| compound | symmetry | system | method | remark | result |
|---|---|---|---|---|---|
| tetragonal Ag4Sr4Te3SBr4 | I4mm | - | LDA | doubtful: it includes the strain energy of another functional's geometry | E_form -1.4 eV atom⁻¹ |
| orthorhombic CuPd6Co4Fe | Pmm2 | - | MACE-MPA-0 (machine-learned potential) | - | volume per atom 14 A^3/atom |
| orthorhombic ordered CsCuS0.5Se0.5 | Amm2 | neutral copper-on-sulfur antisite defect (Cu_S), supercell of 36 atoms | HSE06 | - | average outward displacement of the defect's nearest neighbors 0.157 Å; largest host-atom relaxation distance 0.340 Å |
| cubic Cu4ScMg | F-43m | - | HSE06 | - | electronic density of states near the Fermi level (within about 0.4 eV) 0.366 states/eV per atom |
| anticotunnite Li2O | - | (010) surface plane, 4.6 Å slab | r2SCAN | - | E_vac − E_CBM 1.1 eV |
| orthorhombic AlPt6Mg5 | Immm | platinum-site gold (Au_Pt) (13-fold site), 1 out of 12 | HSE06 | doubtful: it includes the strain energy of another functional's geometry | substitution energy E_sub 1.1 eV |
| tetragonal MgCaRb2Sb2 | P-4m2 | neutral rubidium vacancy (V_Rb), supercell of 24 atoms | DD-RSH-CAM | - | theoretical occupied-unoccupied gap 0.000 eV |
| monoclinic Sn2BaTe3 | C2/c | (100) surface plane, 14.0 Å slab | HSE06 | - | ionisation energy 5.6 eV |
| La2NiAl4Ge2 | I4/mmm | - | PBEsol | - | electronic density of states near the Fermi level (within about 0.2 eV) 0.514 states/eV per atom |
| trigonal Cr2MnO8 | P-3 | 2D form, 1 monolayer | r2SCAN | - | net magnetic moment μ 0.3 μ_B/atom |
| tetragonal PdMg2 | I4/mcm | (100) surface plane, 9.5 Å slab | HISS | - | workfunction 3.3 eV |
| orthorhombic AlCr2VB4 | Pmmm | chromium-site manganese (Mn_Cr), 1 out of 8 | PBEsol+DMFT | - | highest long-lived on-site d-electron moment in the paramagnetic (PM) phase 0.263 μ_B; largest instantaneous d-shell magnetic moment 1.904 μ_B |